Computed values

3C-CSi, F-for-C substitution (F_C), off-centre F configuration, q = +1, n_def = 1 × 10^20 cm^-3, phonon–electron scattering omitted
functional: r2SCAN + T-matrix and Boltzmann transport
remark: this method missed its lab check on dopants that give free carriers; the defect's scattering is probably a little low; its structure depends on the supercell's size
avg. phonon-defect scattering rate (ΔIFC only, f = 2 THz): 0.48 ns⁻¹
avg. phonon-defect scattering rate (ΔIFC only, f = 3 THz): 3.5 ns⁻¹
avg. phonon-defect scattering rate (ΔIFC only, f = 4 THz): 21 ns⁻¹
avg. phonon-defect scattering rate (ΔIFC only, f = 6 THz): 230 ns⁻¹
avg. phonon-defect scattering rate (ΔIFC only, f = 8 THz): 140 ns⁻¹
avg. phonon-defect scattering rate (ΔIFC only, f = 12 THz): 100 ns⁻¹

[Ga(NH₃)₆]3+ cation in aqueous media, oct., spin mult. 1
functional: B3LYP-D4/C-PCM with no outer waters
Ga–NH3 bond length: 2.104 angstrom

pristine molybdenum (110) substrate, O atom (bonded to C, and to 2 Mo of the surface) of intact adsorbed butanal, θ = 0.89 nm⁻²
functional: r2SCAN ΔSCF on r2SCAN+rVV10 geometries
remark: not checked against measurements
core-level O 1s binding-energy shift (relative to O bonded to C in gaseous butanal, after adding the adsorbate-free surface's work function): -2.36 eV
initial-state part of the O 1s shift (relative to O bonded to C in gaseous butanal, after adding the adsorbate-free surface's work function): 1.59 eV
final-state (screening) part of the O 1s shift (relative to O bonded to C in gaseous butanal, after adding the adsorbate-free surface's work function): -3.95 eV

alpha-Al2O3 in R-3c, interstitial Cu, charge +3, spin 1, about S6 symmetry, nucleus: O with 4 Al at 1.91 to 2.12 Å and 1 Cu at 1.92 Å, 1.92 Å from the atom with the most spin, mean of 6 alike
functional: DFT-HSE06
isotropic hyperfine interaction with the oxygen-17 nucleus: -18.6 MHz
anisotropic part b of the ¹⁷O hyperfine interaction (A∥ = a_iso + 2b): -14.9 MHz
electric quadrupole interaction constant eQV_zz/h of O-17: -3.46 MHz
quadrupole asymmetry parameter: 0.84
Voronoi spin population of the atom: 0.156 electrons
local s-channel spin population (PAW-sphere projection): 0.006 electrons